crystal  symmetry  case  functional  result
tetragonal In2 S2 Se1  #109  neutral V(In), In-rich growth conditions  r2SCAN+rVV10  energy of formation with atoms fixed at their unrelaxed positions 5.68 eV; net moment change 1 μB
hexagonal Ru3 Th7  #186  neutral V(Th), Th-rich growth conditions, 6c site at fractional coordinates (0.46, 0.54, 0.51)  r2SCAN  energy of formation with atoms fixed at their unrelaxed positions 2.66 eV; net moment change 0.0 μB
hexagonal lithium peroxide  #194  neutral V(Li), 2c position, (x, y, z) = (1/3, 2/3, 0.25), lithium-rich regime  r2SCAN  energy of formation with atoms fixed at their unrelaxed positions 4.13 eV; net moment change 1 μB
tetragonal ordered AlSb₀.₅As₀.₅  #122  neutral V(Al), Al-rich growth conditions  r2SCAN+rVV10  energy of formation with atoms fixed at their unrelaxed positions 4.04 eV
rhombohedral B6 O18 Sr7 Zr1  #148  neutral V(Zr), Zr-rich growth conditions  r2SCAN  energy of formation with atoms fixed at their unrelaxed positions 16.94 eV; net moment change 4 μB
orthorhombic Ga1 Gd3 O6  #36  neutral V(Gd), 8b lattice site, (x, y, z) = (0.19, 0.39, 0.05), Gd-rich chemical potential limit  r2SCAN  energy of formation with atoms fixed at their unrelaxed positions 15.19 eV; net moment change 6 μB
Ba3Zn5In2O11  F-43m  neutral Zn vacancy, site 16e at 0.42 0.42 0.42, Zn-rich  r2SCAN  energy of formation with atoms fixed at their unrelaxed positions 6.07 eV; net moment change 2 μB
Mg2Rh5AlB2  P4/mbm  neutral B vacancy, B-rich  r2SCAN  energy of formation with atoms fixed at their unrelaxed positions 2.05 eV; net moment change 0.0 μB
alpha2-Au₃Zn  -  neutral V(Au), 8e site (0.25, 0.25, 0.25), under Au-rich conditions  r2SCAN  energy of formation with atoms fixed at their unrelaxed positions 0.58 eV
monoclinic Ag1 Ca2 Cu2  #15  neutral V(Cu), Cu-rich growth conditions  r2SCAN  energy of formation with atoms fixed at their unrelaxed positions 0.48 eV; net moment change 0.0 μB
monoclinic Ag2 Ge1 Hg1 S4  #7  neutral V(Ag), 2a site (0.23, 0.32, 0.75), Ag-rich conditions  r2SCAN  energy of formation with atoms fixed at their unrelaxed positions 1.26 eV
AgZn2InTe4  I-42m  neutral In vacancy, In-rich  r2SCAN+rVV10  energy of formation with atoms fixed at their unrelaxed positions 3.57 eV; net moment change 1.2 μB
cubic C1 Ru3 Zr1  #221  neutral V(Ru), Ru-rich growth conditions  r2SCAN  energy of formation with atoms fixed at their unrelaxed positions 2.15 eV; net moment change 0.0 μB
orthorhombic Ba1 Fe2 O1 S2  #59  neutral V(Fe), Fe-rich growth conditions  r2SCAN  energy of formation with atoms fixed at their unrelaxed positions 1.19 eV; net moment change 6 μB
orthorhombic F2 K1 N1 O1  #62  neutral V(F), F-rich growth conditions  r2SCAN  energy of formation with atoms fixed at their unrelaxed positions 3.38 eV; net moment change 1 μB
Zr6ON  R32  neutral N vacancy, N-rich  r2SCAN  energy of formation with atoms fixed at their unrelaxed positions 4.28 eV; net moment change 0.0 μB